{"formula": "monoclinic BiNa2SbTe4", "sg": "P2/m", "case": "point defect Ti(Sb), 1 in 4", "xc": "r2SCAN meta-GGA", "computed largest eigenvalue gap in the neighborhood of the Fermi level [eV]": 0.503, "computed electronic gap between occupied and empty levels [eV]": 0.503}